| Crystal | Symmetry | System | Theory | Remark | Result |
|---|---|---|---|---|---|
| Hf10Ga6C (hafnium gallium carbide) | #162 | neutral Ga self-interstitial (Ga_i), 34-atom host supercell | r2SCAN+SOC | - | mean density of states in a window of roughly ±0.4 eV centred on E_F 0.628 states/eV per atom |
| Ca-Zn-Al-Sn compound Ca3ZnAl3Sn2 | #157 | neutral Zn self-interstitial (Zn_i), 27-atom host supercell | PBEsol | - | mean density of states in a window of roughly ±0.4 eV centred on E_F 0.351 states/eV per atom |
| Ti2Ir2Co2GaAl | P-4m2 | - | PBEsol | - | mean density of states in a window of roughly ±0.4 eV centred on E_F 0.523 states/eV per atom; DOS spin polarization near E_F 37.32 %; largest atomic spin magnetic moment 0.927 Bohr magnetons |
| La5PSb4 | #139 | - | MVS | - | mean density of states in a window of roughly ±0.4 eV centred on E_F 0.083 states/eV per atom |
| Rh-Ni-Al compound Rh3NiAl6 | #156 | neutral Rh monovacancy (V_Rh) (site 2 of 3), 30-atom host supercell | HSE06 | - | mean density of states in a window of roughly ±0.4 eV centred on E_F 0.366 states/eV per atom |
| Hf2TaSe4Te2 | #156 | As dopant on a Te site (As_Te) (next to 3 Hf), on 1 of 8 sublattice sites | rVV10 | - | mean density of states in a window of roughly ±0.4 eV centred on E_F 0.367 states/eV per atom |
| Co5NiS8 (cobalt nickel sulfide) | #216 | Au dopant on a Ni site (Au_Ni), on 1 of 4 sublattice sites | BEEF-vdW | - | mean density of states in a window of roughly ±0.4 eV centred on E_F 0.678 states/eV per atom |
| La2Pt2Pd4B (lanthanum platinum palladium boride) | #139 | neutral La self-interstitial (La_i), 36-atom host supercell | PBEsol | - | mean density of states in a window of roughly ±0.4 eV centred on E_F 0.382 states/eV per atom |
| Hf4NbCN4 | #8 | neutral O at an interstitial site (O_i), 30-atom host supercell | HSE06 | - | mean density of states in a window of roughly ±0.4 eV centred on E_F 0.214 states/eV per atom |
| Hf2Zr3Sb3 (hafnium zirconium antimonide) | #193 | - | optB88-vdW | - | mean density of states in a window of roughly ±0.4 eV centred on E_F 0.847 states/eV per atom |
| 1T-zirconium ditelluride | - | Ag dopant on a Zr site (Ag_Zr), on 1 of 9 sublattice sites | LDA | - | mean density of states in a window of roughly ±0.4 eV centred on E_F 0.447 states/eV per atom |
| HfZrSbAs | #164 | neutral As monovacancy (V_As) (next to 6 Hf), 32-atom host supercell | PBEsol | - | mean density of states in a window of roughly ±0.4 eV centred on E_F 0.467 states/eV per atom |
| Sr3IrN3 (strontium iridium nitride) | #176 | - | HISS | doubtful: the average over energy may be far from the value at the Fermi level itself, and can even change the other way | mean density of states in a window of roughly ±0.4 eV centred on E_F 0.095 states/eV per atom |
| BaLaPd2Sb2 (barium lanthanum palladium antimonide) | #164 | Bi dopant on a Sb site (Bi_Sb), on 1 of 8 sublattice sites | PBEsol | doubtful | mean density of states in a window of roughly ±0.4 eV centred on E_F 0.518 states/eV per atom |
| Sr-Cu-In-Sn compound Sr2Cu3InSn4 | #115 | - | PBEsol+D3(BJ) | - | mean density of states in a window of roughly ±0.4 eV centred on E_F 0.332 states/eV per atom |
| Ca-Ir-Zn-Ga compound Ca2Ir4ZnGa3 | #115 | - | PBEsol | - | mean density of states in a window of roughly ±0.4 eV centred on E_F 0.394 states/eV per atom |
| Mg-Sc-Pd compound MgSc2Pd3 | #164 | - | PBEsol | - | mean density of states in a window of roughly ±0.4 eV centred on E_F 0.577 states/eV per atom |
| C15 TiCo2 | Fd-3m | Ta substituting for Co, 1 in 16 | optB86b-vdW | - | mean density of states in a window of roughly ±0.4 eV centred on E_F 1.403 states/eV per atom |
| Hf-Nb-Mo compound HfNb2Mo | #123 | vanadium dopant on a Nb site, on 1 of 16 sublattice sites | HSE06 | - | mean density of states in a window of roughly ±0.4 eV centred on E_F 0.909 states/eV per atom |
| Ti-Au-In compound Ti5AuIn4 | #123 | - | optPBE-vdW | - | mean density of states in a window of roughly ±0.4 eV centred on E_F 0.946 states/eV per atom |
| ScAuSi (scandium gold silicide) | #187 | neutral antisite Au on the Sc sublattice (Au_Sc) (site 2 of 2), 24-atom host supercell | PBEsol | doubtful: the average over energy may be far from the value at the Fermi level itself, and can even change the other way | mean density of states in a window of roughly ±0.4 eV centred on E_F 0.312 states/eV per atom |
| Ta2AlC MAX phase | - | Mn dopant on an Al site (Mn_Al), with 25% manganese | LDA | - | mean density of states in a window of roughly ±0.4 eV centred on E_F 0.384 states/eV per atom |
| Zr3CP | Cmcm | - | WC | - | mean density of states in a window of roughly ±0.4 eV centred on E_F 0.469 states/eV per atom |
| Ga-Al compound Ga7Al3 | #2 | neutral Ga monovacancy (V_Ga) (site 2 of 4), 30-atom host supercell | HISS | - | mean density of states in a window of roughly ±0.4 eV centred on E_F 0.336 states/eV per atom |